Computed values

Crystal  Method  Remark  Film–substrate separation [Å]
Hf(0001) in contact with LiCl(001)  r²SCAN+rVV10  -  1.97
Be(0001) on WO3(−101) (monoclinic tungsten trioxide structure)  r²SCAN+rVV10  -  1.01
In(101) in contact with BeAl2O4(101)  r²SCAN+rVV10  -  1.73
V(110) in contact with HfC(110)  r²SCAN+rVV10  -  1.48
Pt(111) in contact with BP(110)  r²SCAN+rVV10  -  1.92
CuPd(110) in contact with Al-terminated Ti2AlC(0001)  r²SCAN+rVV10  -  1.83
TiAl(101) on In2O3(110) (bixbyite structure)  r²SCAN+rVV10  the interface didn't stay intact  0.61
Bi(0001) in contact with CeO2(110)  r²SCAN+rVV10  -  2.44